Calculated properties

NaCsBr₂ in P4/nmm, at the lattice parameters of CsAgBr₂
functional: HSE12s
remark: doubtful
hole effective mass (harmonic mean over directions): 1.180 m₀

C₁₈H₁₀F₃NO₆S₄ in P1̄, under 3 GPa
functional: LDA
remark: doubtful
hole effective mass (harmonic mean over directions): 2.217 m₀

TaZnTl2 in P4/mmm
functional: optB88-vdW
remark: doubtful: it includes the strain energy of another functional's geometry
ΔEf: 0.6 eV atom⁻¹

Ga₂TlAg₃S₆ in I4̄
functional: r²SCAN+SOC
calculated band gap: 0.8 eV

Cu₄AgRu₃ in Cm
functional: HSE06
remark: doubtful: it includes the strain energy of another functional's geometry
ΔEf: 0.3 eV atom⁻¹

W₆Si₃C₂N in P2, (001) in-plane biaxial strain of +1%, no out-of-plane cell relaxation
functional: LDA
density of electronic states g(E) within roughly 0.4 eV on either side of the Fermi level: 0.488 states/eV per atom

CH7N7O4 in Pc
functional: vdW-DF2
calculated band gap: 2.2 eV

C₂H₈N₂ in P2₁/c
functional: r²SCAN+D3(BJ)
electron band mass: 0.62 m₀

TiPbAs₂O₈ in C2/m, (010) in-plane biaxial strain of +4.5%, no out-of-plane cell relaxation
functional: r2SCAN
remark: doubtful
electron band mass: 1.37 m₀

IrCr₃N in Pm3̄m
functional: PET-OMat-S (machine-learned potential)
lowest zone-centre optic mode frequency (negative when imaginary): -87.50 cm^-1

GaSc in Pnma
functional: PBEsol
θD^el: 403.2 K

SrGe₃Te₄ in Pm
functional: PBEsol
remark: doubtful
hole effective mass (harmonic mean over directions): 0.096 m₀